Computed values

r2SCAN+rVV10 gives perovskite-type BaZrO₃ with 1 Ba on the Zr sublattice and 1 vacancy on the O sublattice per 8 formula units (lowest arrangement found, stress-free, space group P1) (remark: not checked against measurements) an average Ba bond length of 2.859 Å, a shortest bond distance involving barium of 2.398 Å, an ECoN(Ba) of 9.5, a largest deviation of Ba from its ideal lattice site of 0.76 Å, an average Zr bond length of 2.094 Å and a shortest bond distance involving zirconium of 1.875 Å.
r2SCAN+rVV10 predicts that Zr-site co-substituted BaZrO₃ perovskite (1 Sc + 1 Ta, 8-f.u. cell) (lowest arrangement found, stress-free, space group P4/mmm) (remark: not checked against measurements; its symmetry isn't settled) has an average Ba bond length of 2.951 Å, a shortest bond distance involving barium of 2.908 Å, an ECoN(Ba) of 12.0, a largest deviation of Ba from its ideal lattice site of 0.05 Å, an average Zr bond length of 2.093 Å and a shortest bond distance involving zirconium of 2.073 Å.
r2SCAN+rVV10 gives the 8-formula-unit BaTiO₃ perovskite supercell with 1 In substituted for Ti and 1 F for O (lowest arrangement found, stress-free, space group P1) (remark: not checked against measurements) an average Ba bond length of 2.853 Å, a shortest bond distance involving barium of 2.745 Å, an ECoN(Ba) of 11.9, a largest deviation of Ba from its ideal lattice site of 0.14 Å, an average Ti bond length of 1.934 Å and a shortest bond distance involving titanium of 1.839 Å.